1. rhombohedral Ir3Se8 (R-3, no. 148): DFT-r2SCAN V/N 20 A^3/atom